## Y2Zn3 in Cmcm
PBEsol results
volume: 20.6 A^3/atom

## Cd₆SrBa₂N₆ in P3̄1m
N12 results
volume: 17.3 A^3/atom